Calculated properties

Task: estimate the BEEF-vdW result for HfSnPtS$_{6}$ (P312).
Answer: E$_{f}$ -0.8 eV atom⁻¹

Experiment gives Sr3As2 (phase not stated) a formation enthalpy of -147.3 kcal/mol (298 K).
Task: estimate the DFT (PBEsol) result for strontium arsenide (Sr$_{3}$As$_{2}$) (P$\bar{3}$m1).
Answer: E$_{f}$ -1.1 eV atom⁻¹

Task: estimate the PET-MAD-S 1.6+D3(BJ) (machine-learned potential) result for LiTaRuSi (F$\bar{4}$3m).
Answer: E$_{f}$ -0.5 eV atom⁻¹

Task: estimate the PET-OMat-S (machine-learned potential) result for TaIrPtZn (I$\bar{4}$m2).
Answer: E$_{f}$ -0.6 eV atom⁻¹

Q: What does SCAN give for WRh$_{2}$Al$_{3}$ (P4/mmm) (remark: doubtful: it includes the strain energy of another functional's geometry)?
A: The E$_{f}$ is -0.8 eV atom⁻¹.

Q: What does HSE06 hybrid DFT give for Ag$_{2}$ZnSiS$_{2}$Te$_{2}$ (Fmm2)?
A: The E$_{f}$ is -0.4 eV atom⁻¹.

Q: What does AM05 give for Mg$_{2}$NbPd$_{3}$ (P4/mmm)?
A: The E$_{f}$ is -0.5 eV atom⁻¹.

Q: What does DFT-LDA give for HgSiF6 (R-3)?
A: The E$_{f}$ is -2.7 eV atom⁻¹.

Q: What does r²SCAN+SOC give for In$_{4}$AsSb$_{3}$ (P3m1) (remark: doubtful: it includes the strain energy of another functional's geometry)?
A: The E$_{f}$ is -0.3 eV atom⁻¹.

Task: estimate the LAK result for AgTlSnCl$_{5}$F (P1) (remark: doubtful: it includes the strain energy of another functional's geometry).
Answer: E$_{f}$ -1.4 eV atom⁻¹

Q: What does DFT (PBEsol) give for Cs$_{3}$Rb$_{3}$Au$_{2}$Br$_{4}$ (C2/m)?
A: The E$_{f}$ is -1.3 eV atom⁻¹.

Task: estimate the OFR2 result for Na$_{3}$ScO$_{3}$ (Pm$\bar{3}$m).
Answer: E$_{f}$ -2.1 eV atom⁻¹

Task: estimate the DFT (PBEsol) result for Ta$_{2}$V$_{2}$CN$_{3}$ (Pmm2).
Answer: E$_{f}$ -0.9 eV atom⁻¹

Q: What does r²SCAN+rVV10 give for LuC$_{8}$ (P6/mmm)?
A: The E$_{f}$ is 0.0 eV atom⁻¹.

Q: What does HSE06 hybrid DFT give for TiMo2Mn (F-43m)?
A: The E$_{f}$ is 0.4 eV atom⁻¹.

Q: What does BEEF-vdW give for antimony oxysulfide (Sb$_{2}$OS$_{2}$) (Cmc2$_{1}$)?
A: The E$_{f}$ is -0.6 eV atom⁻¹.

Q: What does SCAN give for BaPtSe (P6$_{3}$/mmc) (remark: doubtful: it includes the strain energy of another functional's geometry)?
A: The E$_{f}$ is -1.3 eV atom⁻¹.

Q: What does r²SCAN+SOC give for CaAg$_{2}$SiS$_{3}$Se (P1)?
A: The E$_{f}$ is -0.9 eV atom⁻¹.

Task: estimate the r2SCAN meta-GGA result for AlInS$_{3}$ (Cc).
Answer: E$_{f}$ -1.0 eV atom⁻¹

Task: estimate the MACE-MPA-0 (machine-learned potential) result for Au$_{2}$CdHfSe$_{2}$Te$_{2}$ (Fmm2).
Answer: E$_{f}$ -0.4 eV atom⁻¹

Q: What does r2SCAN meta-GGA give for Ga$_{2}$AlB$_{2}$Sb$_{5}$ (R3m)?
A: The E$_{f}$ is 0.1 eV atom⁻¹.

Q: What does r2SCAN meta-GGA give for BaCaAg$_{2}$Te$_{2}$F$_{2}$ (P4mm)?
A: The E$_{f}$ is -2.1 eV atom⁻¹.

Q: What does SevenNet-l3i5 (machine-learned potential) give for CaAuSb (P6$_{3}$mc)?
A: The E$_{f}$ is -0.8 eV atom⁻¹.

Task: estimate the r²SCAN+SOC result for Ti$_{2}$TaMo$_{3}$ (Cmmm).
Answer: E$_{f}$ -0.1 eV atom⁻¹